Calculated properties

gas-phase reaction MoO2Br2 + Si(OH)2(OSiH3)2 → MoO(OSi(OH)(OSiH3)2)(OH)Br2, second reactant: a molecular model of a geminal silanol; surface modeled: silica; ωB97X-D3(BJ); q(Mo) (Hirshfeld, reactant 1): 0.83 e; internuclear distance of the reacting H–O bond in the second reactant: 0.96 Å; H–O Mayer bond order in the second reactant (reacting bond): 0.93
addition MoOCl3(g) + BH3(g) → MoH(BH2O)Cl3(g); ωB97X-D3(BJ); q(Mo) (Hirshfeld, reactant 1): 0.76 e; internuclear distance of the reacting B–H bond in the second reactant: 1.20 Å; B–H Mayer bond order in the second reactant (reacting bond): 0.98; q_Hirshfeld(B) in reactant 2: 0.18 e
gas-phase oxidative addition Mo(CH2CHCH2)Cp(CO) + SiH2Cl2 → MoH(CH2CHCH2)(SiHCl2)Cp(CO); ωB97X-D3(BJ); q(Mo) (Hirshfeld, reactant 1): 0.43 e; internuclear distance of the reacting Si–H bond in the second reactant: 1.47 Å; Si–H Mayer bond order in the second reactant (reacting bond): 0.94; q_Hirshfeld(Si) in reactant 2: 0.35 e
the gas-phase oxidative addition MoCp(CO)(NO) + Si2H6 → Mo(SiH3)2Cp(CO)(NO); ωB97X-V; q(Mo) (Hirshfeld, reactant 1): 0.43 e
the gas-phase reaction MoO2Br2 + Si(OH)(OSiH3)3 → MoO(OSi(OSiH3)3)(OH)Br2, second reactant: a molecular model of a lone silanol; surface modeled: silica; ωB97X-D3(BJ); q(Mo) (Hirshfeld, reactant 1): 0.83 e; internuclear distance of the reacting H–O bond in the second reactant: 0.96 Å; H–O Mayer bond order in the second reactant (reacting bond): 0.93
addition MoOF4(g) + HI(g) → Mo(OH)F4I(g); ωB97X-D3(BJ); q(Mo) (Hirshfeld, reactant 1): 1.13 e; internuclear distance of the reacting H–I bond in the second reactant: 1.61 Å; H–I Mayer bond order in the second reactant (reacting bond): 0.99
gas-phase reaction of MoBr4 with Si2H6 giving the oxidative-addition product Mo(SiH3)2Br4; ωB97X-D3(BJ); q(Mo) (Hirshfeld, reactant 1): 0.49 e; length of the reacting Si–Si bond in the second reactant: 2.33 Å; bond order (Mayer) of the second reactant's Si-Si bond involved in the reaction: 0.95; reaction-site Si charge in the second reactant from Hirshfeld population analysis: 0.2 e
gas-phase reaction MoOF4 + SiF(OSiH3)3 → Mo(OSi(OSiH3)3)F5, second reactant: a molecular model of a fluoride; surface modeled: silica; ωB97X-D3(BJ); q(Mo) (Hirshfeld, reactant 1): 1.13 e; internuclear distance of the reacting Si–F bond in the second reactant: 1.58 Å; Si–F Mayer bond order in the second reactant (reacting bond): 1.22; reaction-site Si charge in the second reactant from Hirshfeld population analysis: 0.63 e
gas-phase reaction MoO2Br2 + SiF(OH)(OSiH3)2 → MoO(OSiF(OSiH3)2)(OH)Br2, second reactant: a molecular model of a silanol beside a fluoride; surface modeled: silica; ωB97X-D3(BJ); q(Mo) (Hirshfeld, reactant 1): 0.83 e; internuclear distance of the reacting H–O bond in the second reactant: 0.96 Å; H–O Mayer bond order in the second reactant (reacting bond): 0.93
addition MoOCl4(g) + CH3OH(g) → Mo(CH3O)(OH)Cl4(g); ωB97X-D3(BJ); q(Mo) (Hirshfeld, reactant 1): 0.82 e; internuclear distance of the reacting H–O bond in the second reactant: 0.96 Å; H–O Mayer bond order in the second reactant (reacting bond): 0.98
gas-phase reaction Mo(cyclo[CH2CHCHCHCHCHCH])(CO)2 + SiH3NHSiH3 → MoH(cyclo[CH2CHCHCHCHCHCH])(N(SiH3)2)(CO)2, second reactant: a molecular model of an imide bridge; surface modeled: silicon nitride; ωB97X-D3(BJ); q(Mo) (Hirshfeld, reactant 1): 0.37 e; internuclear distance of the reacting H–N bond in the second reactant: 1.01 Å; H–N Mayer bond order in the second reactant (reacting bond): 0.91
gas-phase reaction Mo(cyclo[CH2CHCHCHCHCHCH])(CO)2 + B(OH)(OSiH3)2 → MoH(cyclo[CH2CHCHCHCHCHCH])(OB(OSiH3)2)(CO)2, second reactant: a molecular model of boron's hydroxyl; surface modeled: silica; ωB97X-D3(BJ); q(Mo) (Hirshfeld, reactant 1): 0.37 e; internuclear distance of the reacting H–O bond in the second reactant: 0.96 Å; H–O Mayer bond order in the second reactant (reacting bond): 0.91